rev-vdW-DF2//r2SCAN+rVV10 run on AlMe2Cl adsorbed on bare α-Al2O3(1-102), adsorbed as the whole molecule, 0.82 per square nanometre (remark: not checked against measurements) finished: adsorption energy (against half a free [AlMe2Cl]2 molecule) = -2.04 eV
optB88-vdW//rev-vdW-DF2 run on splitting of surface-bound SiFI into surface-bound SiF and one iodine adatom on the silicon/titanium-terminated (131) face of C54 TiSi2 (a-axis shortest, c-axis longest) (remark: the same calculation in rev-vdW-DF2 missed its lab check; no saddle was found on the path) finished: energy of the proposed path's top above the adsorbed reactant = 0.08 eV
LAK on r2SCAN geometries run on amorphous InGaZnO4 (cooled at 270 K/ps), O atom (bonded to 3 In; 2.88 Å from the defect) at an O vacancy holding one H (charge -1; as H on metal; the missing O was bonded to 1 In, 1 Ga and 2 Zn; nearest metals Ga at 1.9 Å, Zn at 2.4 Å, Zn at 2.5 Å, In at 2.9 Å and Ga at 3.4 Å) (remark: such values missed their lab check; a learned potential made the glass; it may ionize in a larger cell; metals trap two of the electrons, and in HSE06 such forms are almost never as stable as charge +1) finished: quadrupole coupling C_Q of ¹⁷O = 4.08 MHz
r2SCAN+rVV10 run on single Cu atom on suspended pristine graphene, 4% biaxial tension applied, where the adatom comes to rest finished: Bader charge of Cu = 0.17 e, Hirshfeld moment of Cu = 0.72 μB, net spin moment = 1 μB, shortest Cu-C distance = 2.11 Å